Simulation summary

When the band of the symmetric Hf-O stretch of O bonded to C and Hf (one mode per cell) at the reacting site after the step O-Hf(OMe)3* → O-HfH(OMe)2* + H2C=O (earlier: Hf(OMe)4 monomer binds at O-H and loses OMe as MeOH) on hydroxylated (101) face of α-cristobalite SiO2 with 4.9 OH nm⁻² present as single silanols (cell area 1.6 nm²) is calculated with rev-vdW-DF2 (remark: such values missed their lab check in r2SCAN+rVV10; the product may have lower forms; less sure, as it couples to atoms that were held), the harmonic normal-mode frequency is 480 cm^-1.